Crystal	Symmetry	Method	MLIP-relaxed volume (no DFT relaxation) [Å^3/atom]	MLIP formation energy (MLIP-relaxed structure, no DFT relaxation) [eV per atom]	MLIP energy above competing phases (MLIP-relaxed structure, no DFT relaxation) [meV per atom]
LiY2SbO6	P21/c	a learned potential, on a structure that the potential relaxed and DFT didn't	11.58	-3.012	28
SrTbIr2	#59	a learned potential, on a structure that the potential relaxed and DFT didn't	25.11	-0.384	227